First-principles data

According to r2SCAN meta-GGA, MgSnSiO5 (#38) (+0.8% uniaxial strain along [001]) (remark: doubtful) has a hole effective mass mh* harmonically averaged over directions of 2.733 mₑ. At the DFT (PBEsol) level, ordered CuIn0.75Ga0.25O2 (#10) (at 6 GPa) (remark: doubtful) shows a hole effective mass mh* harmonically averaged over directions of 2.699 mₑ. According to DFT (PBEsol), wurtzite CdS (#186) has a hole effective mass mh* harmonically averaged over directions of 0.325 mₑ. In the lab, it shows a hole mass of 0.8 m_e (density-of-states). According to DFT (PBEsol), ordered Hf0.75Zr0.25O2 (#115) (at 12 GPa) has a hole effective mass mh* harmonically averaged over directions of 1.114 mₑ. At the DFT (PBE) level, WO3 (#63) (+3% shear strain between [001] and [100]) (remark: doubtful) shows a hole effective mass mh* harmonically averaged over directions of 1.647 mₑ. According to PBE+D3(BJ), ordered Cd0.5Zn0.5ClBr (#8) (+3% biaxial strain in the (100) plane, other dimensions held) (remark: doubtful) has a hole effective mass mh* harmonically averaged over directions of 1.574 mₑ. At the TPSS level, ordered AlAs0.4Sb0.6 (#160) shows a hole effective mass mh* harmonically averaged over directions of 0.232 mₑ. At the PBEsol+D3 level, Al6P5As (#156) (at 3 GPa) shows a hole effective mass mh* harmonically averaged over directions of 0.385 mₑ.